Calculated properties

Calculations on WMoN2 in #187 (P-6m2 order with 6% unlike pairs) with PW91 (remark: doubtful: it includes the strain energy of another functional's geometry) yield a total energy with respect to the P-6m2 configuration with 12% unlike-atom pairs of 2.078 meV per atom.